When a B atom (bonded to 4 H and B) of intact adsorbed B2H6 on bare RuAl(110) (coverage 1.00 per nm²) is calculated with r²SCAN ΔSCF on r²SCAN+rVV10 geometries (remark: not checked against measurements; at best metastable, as a reacted form is lower), the initial-state part of the B 1s shift (relative to B bonded to 4 H and B in gaseous B2H6, after adding the adsorbate-free surface's work function) is 0.45 eV.